[HISS] an O vacancy with added S near the interface of amorphous SiO2 on amorphous InGaZnO4 (model 2), 0.5 Å into the amorphous InGaZnO4 from interface 2 (remark: one site in one model; the defect moves or rebonds away from this site; a lower structure may be missing; not checked against measurements): passivation reaction energy (negative if exothermic) exchanging atoms with orthorhombic S8 (Fermi level at mid-gap of amorphous InGaZnO4) = 2.08 eV, passivation reaction energy (negative if exothermic) from H2S, releasing H2 (Fermi level at mid-gap of amorphous InGaZnO4) = 2.58 eV
[PBEsol ΔSCF on r²SCAN+rVV10 geometries] dehydrated a-SiO2 surface carrying free OH groups (1.4 per nm²) alongside strained, exposed Si atoms, surface O atom (bonded to 2 Si, and to Mo of the adsorbate; 0.5 Å below the adsorbate-free surface's top heavy atom) beside intact adsorbed MoOCl4, surface concentration Γ = 0.69 nm⁻² (remark: its lab check passed, but had no case like this; one small patch, and a learned potential made the glass; the surface is metastable, as it has a lower form; at best metastable, as a reacted form is lower): core-level O 1s binding energy (from the vacuum level of the adsorbate-free surface, calibrated to one measured line) = 537.78 eV, core-level O 1s binding-energy shift (relative to the substrate's own line) = -0.39 eV
[RPBE//rev-vdW-DF2] CH3Cl adsorbed on the Si-terminated C54 TiSi2(111) surface (remark: the same calculation in rev-vdW-DF2 missed its lab check): adsorption energy (negative if bound) = 0.25 eV, formation energy (against CH4(g), HCl(g) and H2(g)) = 1.19 eV
[r²SCAN on r²SCAN+rVV10 geometries] slab model of the tetragonal HfO2 (100) surface (P42/nmc, free-standing, 10 cation layers), indexing cell: 3.6 × 3.6 × 5.2 Å, adsorbates: none (remark: not checked against measurements; it may have no barrier to the lower form; only metastable): surface energy (mean of both faces) = 1.71 J/m2, energy relative to the bulk monoclinic (P21/c) phase = 540.1 meV per cation, magnitude of the difference between its faces' vacuum levels = 0.00 eV
[HSE06-D3(BJ)//r²SCAN+rVV10 with a ωB97M-V cluster correction] (0001) face of beta-Si3N4 carrying 6.0 NH2 and 6.0 NH groups per square nanometer, etch step (*N)2(*NH)SiF + HF(g) + H2O(g) → (*N)2SiF2···*NH2 + H2O(g) (HF adding across the Si-N back bond (to *NH), with H2O as the proton's relay; biaxially strained by +4%), 1.62 nm² slab model (remark: r2SCAN+rVV10 missed its lab check on barriers; the saddle covers only part of the step): activation barrier (from the adsorbed state) = 1.31 eV, transition-state energy (relative to the separated reactants) = 0.19 eV, reverse barrier (from the adsorbed products) = 0.71 eV, overall barrier (largest rise from any state to a later one, desorption included) = 1.31 eV
[RPBE//rev-vdW-DF2] reaction Me-amd* + O* → CH3NC(CH3)NCH2* + OH* on Ni(111), Me-amd: N,N'-dimethylacetamidinate: activation barrier from the separately adsorbed reactants = 1.50 eV
[r²SCAN+rVV10] H/Si(100)-(2×1) (1 ML, one H per dimer atom), O atom (in C3CoNO4; bonded to C; one of 3 alike) of reacted Co(CO)3(NO) (inserted into a surface Si-Si bond), surface concentration Γ = 0.85 nm⁻² (remark: other products may be lower): bond length O-C = 1.14 Å, height above the adsorbate-free surface's top heavy atom = 4.1 Å
[DD-PBE0 + transition-state theory with r²SCAN prefactors] low-density amorphous InGaZnO4 (5.24 g/cm³) with an O vacancy, sample-averaged (remark: a learned potential made the glass; not checked against measurements): log10 of the defect's diffusivity in cm²/s (at 100 °C, Fermi level at the conduction band minimum, with trapping at charge 0) = -37.1, log10 of the defect's diffusivity in cm²/s (at 200 °C, Fermi level at the conduction band minimum, with trapping at charge 0) = -29.2, log10 of the defect's diffusivity in cm²/s (at 300 °C, Fermi level at the conduction band minimum, with trapping at charge 0) = -24.1, log10 of the defect's diffusivity in cm²/s (at 400 °C, Fermi level at the conduction band minimum, with trapping at charge 0) = -20.5
[one-shot HSE06 on r²SCAN+rVV10 orbitals and geometries] a free-standing (101) film of 4 cation layers cut from anatase (I41/amd) TiO2, 2×1 cell, with 1 × (O replaced by 2 F) on each face per 39 Å² cell (remark: not checked against measurements; one-shot gaps come out too wide in this compound; the k-mesh can miss a band edge): electron affinity (from the bulk band edge, mean of both faces) = 5.42 eV
[PBEsol ΔSCF on r²SCAN+rVV10 geometries] pristine Ru(0001), O atom (in MoO2; bonded to Mo) of the adsorbed product of the step MoO2Cl* → MoO2* + Cl* (earlier: MoO2Cl2 dissociates at its bond to Cl), surface concentration Γ = 0.99 nm⁻² (remark: its lab check passed, but had no case like this; the product may have lower forms): core-level O 1s binding energy (from the Fermi level, calibrated to one measured line) = 529.11 eV
[r²SCAN+rVV10] Se adatom defect on a suspended 1T-SnSe2 monolayer (remark: not checked against measurements): formation energy when neutral (from solid Se) = 0.90 eV, formation energy when neutral (Sn-rich) = 1.46 eV, formation energy when neutral (Se-rich) = 0.90 eV
[CCSD(T)//ωB97X-D3(BJ)] the gas-phase dissociative ionization e⁻ + ReO2F → ReO2⁺ + F + 2 e⁻ (remark: not checked against measurements; some of this molecule's thresholds have a large triples correction; a ground state's spin is unsure): thermochemical threshold energy at 0 K = 15.22 eV
[HSE06-D3//r²SCAN+rVV10] Te(SiMe3)2 adsorbed on hydroxylated α-Al2O3(0001), with 15.3 bridging OH per nm², not dissociated, surface concentration 0.73E14 cm-2 (remark: not checked against measurements): adsorption energy (negative if bound) = -1.13 eV
[LDA on r²SCAN+rVV10 geometries] ferroelectric o-phase (Pca21) Hf0.5Zr0.5O2 (001) layer between two grounded Mo (110) contacts, 8 cation planes thick, ordered alloy, bcc Mo strained to fit the film, abrupt single-domain model, polarization counted from cubic fluorite, with Ta in place of all the outermost cations and 1/2 O added for each outermost cation at its top interface (remark: not checked against measurements): difference between the polarities in the two interfaces' mean electron barrier (polarized up minus down) = -0.27 eV, energy difference between the polarities (polarized up minus down) = -0.50 J/m²
[r²SCAN-D4//ωB97X-D3(BJ)] the gas-phase ligand exchange Ni(tmeda)Cl2 + SiH2Cl2 → NiH(tmeda)Cl + SiHCl3, tmeda: tetramethylethylenediamine (remark: not checked against measurements; a ground state's spin is unsure): reaction enthalpy at 298 K = 71.0 kJ/mol
[r2SCAN] Cu (copper) in Fm-3m, No. 225, Mg substituting for Cu at an extrinsic stacking fault (ESF) on (111): Bader charge of Mg (on the site nearest the fault plane) = 1.59 e, distance from Mg to its nearest atom (on the site nearest the fault plane) = 2.575 Å, Bader charge of Mg (far from the fault) = 1.59 e, distance from Mg to its nearest atom (far from the fault) = 2.575 Å, relaxation volume (far from the fault) = 5.4 Å³